1. La4Zr [R-3m], at 2 GPa: optB88-vdW average DOS within approximately ±0.2 eV of the Fermi level 1.426 states/eV per atom